Calculated properties

With DFT (r2SCAN), we obtain for a Si interstitial defect in wurtzite aluminum nitride a nearest-neighbor Si-N distance (charge state +2) of 1.78 angstrom, a nearest-neighbor Si-N distance (charge state -1) of 1.73 angstrom and a nearest-neighbor Si-N distance (charge state -2) of 1.80 angstrom.
With DD-RSH-CAM, we obtain for interstitial Si in BN (F-43m) (remark: the guest may have taken a host atom's site) a nearest-neighbor Si-N distance (charge state +2) of 1.68 angstrom and a nearest-neighbor Si-N distance (charge state 0) of 1.72 angstrom.